Computed values

PtY6Sb2 [P-62m]
functional: r²SCAN+rVV10
states at the Fermi level per eV per atom of its element (Y 4d): 0.70
states at the Fermi level per eV per atom of its element (Pt 5d): 0.14
states at the Fermi level per eV per atom of its element (Sb 5s): 0.010
states at the Fermi level per eV per atom of its element (Sb 5p): 0.084

Ba4RhRe2O12 [R3m]
functional: r2SCAN
states at the Fermi level per eV per atom of its element (Ba 5d): 0.081
states at the Fermi level per eV per atom of its element (Rh 4d): 0.21
states at the Fermi level per eV per atom of its element (Re 5d): 1.21
states at the Fermi level per eV per atom of its element (O 2p): 0.14

Rh5NbMg2B2 [P4/mbm]
functional: r2SCAN
states at the Fermi level per eV per atom of its element (Nb 4d): 1.26
states at the Fermi level per eV per atom of its element (Rh 4d): 0.31
states at the Fermi level per eV per atom of its element (B 2p): 0.12

CuPtNi2 [I-4m2]
functional: r2SCAN
states at the Fermi level per eV per atom of its element (Ni 3d): 0.99
states at the Fermi level per eV per atom of its element (Pt 5d): 0.50
states at the Fermi level per eV per atom of its element (Cu 3d): 0.26